Task: estimate the r2SCAN result for K4SiO4 (tetrapotassium orthosilicate) in P2_1/c.
Answer: static permittivity 7.1

When RbBiF4 (Fm-3m) is measured, the density is 6.3 g/cm³.
Task: estimate the r2SCAN result for RbBiF4 in Cmc2_1.
Answer: density 4.79 g/cm³, energy above competing phases 53 meV/atom and cohesive energy 3.81 eV/atom

Q: What does r2SCAN give for LaZnSbO in P4/nmm?
A: The density is 6.62 g/cm³, the energy above competing phases is -67 meV/atom and the cohesive energy is 4.63 eV/atom.

Task: estimate the r2SCAN result for Ta2N (tantalum heminitride) in P-31m.
Answer: net moment 0.00 μB/atom

Q: What does r²SCAN+rVV10 give for NbOI2 (niobium oxydiiodide) in P-1?
A: The volume is 27.1 Å³/atom.

In experiments on K2ZnO2 (Ibam), the density is 3.36 g/cm³ (single crystal, directly measured, not X-ray).
Q: What does HSE06 give for K2ZnO2 in Ibam?
A: The theoretical least direct gap is 3.62 eV and the density is 3.44 g/cm³.

Task: estimate the PBEsol, at 300 K with vibrations result for AcPt in Pnma.
Answer: volume at 300 K with vibrations by PBEsol 26.94 Å³ per atom

Q: What does r2SCAN give for KSr3UO6 in R-3c (remark: the magnetic order is undecided)?
A: The largest atomic moment is 0.89 μB, the magnetisation is 0.00 T and the lead of parallel spins over the best other order is 0.0 meV per magnetic atom.

Task: estimate the r2SCAN result for PbLaLuS4 in Pnma.
Answer: theoretical least direct gap 2.56 eV

Task: estimate the r²SCAN+rVV10 result for Ta4PTe4 in Pmmn.
Answer: density 9.46 g/cm³, energy above competing phases 437 meV/atom, cohesive energy 5.34 eV/atom and states at Fermi level 0.52 per eV per atom

Task: estimate the r²SCAN+rVV10 with independent particles and HSE06's gap, at long wavelengths result for BaAlGeH in P3m1.
Answer: long-wave birefringence by independent particles 0.351 and long-wave refractive index by independent particles 3.46

Task: estimate the r2SCAN result for YTcGeSi in Cmcm (remark: the magnetic order is undecided).
Answer: largest atomic moment 0.28 μB, magnetisation 0.05 T, size of the spin polarisation at Fermi level 20 % and lead of parallel spins over the best other order 0.0 meV per magnetic atom

Task: estimate the HSE06 result for CaPb3Cl4F4 in P4mm.
Answer: theoretical least direct gap 4.93 eV

Q: What does r2SCAN give for Pb2(CN2)S in P2_1/m?
A: The density is 6.63 g/cm³, the energy above competing phases is 61 meV/atom and the cohesive energy is 4.46 eV/atom.

Q: What does r²SCAN+D4 give for BiI2Br in Immm?
A: The hole mass in the lightest direction is 0.88 mₑ, the hole mass in the heaviest direction is 1.77 mₑ, the holes' distance to the next band at their edge is 0.77 eV and the mean hole mass within the layers is 1.08 mₑ.

Q: What does r²SCAN+U give for Na2LiCoF6 in R-3 (no spin)?
A: The energy of formation is -2.73 eV/atom.